Calculated properties

formula & case & theory & remark & log₁₀ of the upper-bound high-pressure-limit rate coefficient in s⁻¹ at 200 °C & log₁₀ of the upper-bound high-pressure-limit rate coefficient in s⁻¹ at 300 °C & log₁₀ of the upper-bound high-pressure-limit rate coefficient in s⁻¹ at 400 °C \\
\hline
gas-phase reaction SePh2 → SePh + Ph & - & a collision-limit estimate on r2SCAN-D4//PBE0-D3(BJ) & not checked against measurements & -12.1 & -6.6 & -2.7 \\
gas-phase reaction PbH4 → PbH3 + H & - & a collision-limit estimate on ωB97M(2)//PBE0-D3(BJ) & not checked against measurements & -14.0 & -8.5 & -4.7 \\
the gas-phase reaction Ti(C5Me5)(OEt)3 → Ti(C5Me5)(OEt)2 + OEt & - & a collision-limit estimate on ωB97M(2)//PBE0-D3(BJ) & not checked against measurements & -20.6 & -13.4 & -8.3 \\
gas-phase reaction TiCl3(OH) → TiCl3 + OH & - & a collision-limit estimate on ωB97M-V//PBE0-D3(BJ) & not checked against measurements & -27.7 & -20.0 & -14.5 \\
gas-phase reaction ZrCl3(NHMe) → ZrCl3 + NHMe & - & a collision-limit estimate on ωB97M(2)//PBE0-D3(BJ) & not checked against measurements & -25.1 & -17.5 & -12.2 \\
gas-phase reaction GaMe3(NMe3) → GaMe3 + NMe3 & - & a collision-limit estimate on ωB97M(2)//PBE0-D3(BJ) & not checked against measurements & 8.9 & 10.5 & 11.6 \\
the gas-phase reaction CoCp(C2Me2)(CO) → CoCp(C2Me2) + CO & C2Me2: 2-butyne & a collision-limit estimate on PBE0-D3(BJ) & not checked against measurements; a ground state's spin is unsure & 10.0 & 11.5 & 12.5 \\
gas-phase reaction BHF2 → BHF + F & - & a collision-limit estimate on ωB97M-V//PBE0-D3(BJ) & not checked against measurements & -62.3 & -48.4 & -38.6 \\
gas-phase reaction HfCl2(NMe2)2 → HfCl(NMe2)2 + Cl & - & a collision-limit estimate on CCSD(T)//PBE0-D3(BJ) & not checked against measurements & -41.2 & -31.1 & -24.0 \\
gas-phase reaction GaEt3(NH2Me) → GaEt3 + MeNH2 & - & a collision-limit estimate on ωB97M-V//PBE0-D3(BJ) & not checked against measurements & 9.6 & 11.1 & 12.2 \\
gas-phase reaction LaCl2(SH) → LaCl2 + SH & - & a collision-limit estimate on r2SCAN-D4//PBE0-D3(BJ) & not checked against measurements & -25.8 & -18.4 & -13.1 \\
gas-phase reaction AlH3(SMe2) → AlH3 + Me2S & - & a collision-limit estimate on PBE0-D3(BJ) & not checked against measurements & 6.2 & 8.0 & 9.2 \\